[DFT (PBEsol)] P at the Σ9 (114)[1-10] symmetric tilt grain boundary in fcc Ir, 0.8 solute atoms per nm² (remark: the same calculation in r2SCAN missed its lab check; a lower structure may exist): segregation energy at the most stable site, relative to the most stable site in bulk Ir (negative = bound) = -2.12 eV
[RPBE] diffusion of Th along the coincidence interface between Ir(111) and Ti-terminated TiN(111), coincidence-site match of 16:13 surface cells, θ = 13.9°, TiN strain 0.8%, 0.8% (remark: the same calculation in r2SCAN missed its lab check; an idealized interface): energy of the segregated solute minus that at its most stable site in bulk Ir = -0.63 eV
[DFT (r2SCAN)] Th diffusion along the coherent interface of Ir(111) with Ru(0001), 1:1 surface unit cells, twist angle 0°, in-plane strain in Ru of 0.5% and 0.5% (remark: this method missed its lab check; an idealized interface): energy of the segregated solute minus that at its most stable site in bulk Ir = 0.00 eV
[RPBE+D4] S diffusion along the coincidence interface of Ir(111) with two sheets of graphene, lattice-matched at 13:16 surface cells with a 13.9° twist, mismatch strain of -0.5% and -0.5% taken up by graphene (remark: the same calculation in r2SCAN missed its lab check; an idealized interface): energy of the segregated solute minus that at its most stable site in bulk Ir = -3.40 eV